DFT results

Calculations on the reaction SnCl2(g) + H* → SnHCl2* (insertion in a surface bond) at a surface Si atom on H-covered Si(001)-2×1 (2.36 nm² cell) with rev-vdW-DF2//r2SCAN+rVV10 (remark: not checked against measurements) yield an adsorption energy before reaction (negative if bound) of -0.60 eV and a reaction energy (from the separated reactants to the product) of -0.29 eV.